Simulation summary

According to DFT (r2SCAN), an amorphous SiO2/HfO2 stack with an oxide layer whose cations are 75% vanadium and 25% silver (remark: a learned potential made the glass) has a change in threshold voltage of -0.416 V, an increase in stack thickness of 3.19 angstrom and a ΔE per cation vs. crystalline oxide of -0.321 eV.
According to HSE06 + spin-orbit coupling, Ge/Si0.0625Ge0.8125Sn0.125 on Ge(110) has a ΔE_c (second layer relative to the first layer) of -0.135 eV, a ΔE_v (first layer relative to the second layer) of -0.191 eV, a calculated band gap E_g of the first layer of 0.716 eV and a calculated band gap E_g of the second layer of 0.390 eV.
At the r2SCAN+rVV10 level, P21/m HfS3(001) on Cmc21 Al4CO4(110) shows an ideal work of separation of 0.231 J/m2, a shortest interatomic distance across the interface of 2.60 angstrom and an interface dipole Δ of -0.847 eV.
At the r2SCAN+rVV10 with HSE06 band edges level, the P2_1/m ZrSe3 (001)/P2_1/c La2Si2O7 (011) heterointerface shows a ΔE_v (film relative to the substrate) of 0.195 eV and a ΔE_c (film relative to the substrate) of -5.81 eV.